First-principles data

With DFT-r2SCAN, we obtain for Sc-site W at the [001] symmetric tilt Σ5 (310) boundary in the L1₂ intermetallic Al3Sc (most stable site, one solute atom per 1.06 nm²) a r_min(W–Al) measured from the solute of 2.72 Å, a r_min(W–Sc) measured from the solute of 3.50 Å, a net Bader charge of the W solute of -2.93 e and a V_Voronoi of the W solute of 16.2 Å^3.
With DFT-r2SCAN, we obtain for substitutional W on Al sites at the (112)[1-10] symmetric tilt grain boundary of θ-phase CuAl2 (most stable site, one solute atom per 0.83 nm²) a r_min(W–Al) measured from the solute of 2.67 Å, a r_min(W–Cu) measured from the solute of 2.76 Å and a V_Voronoi of the W solute of 15.4 Å^3.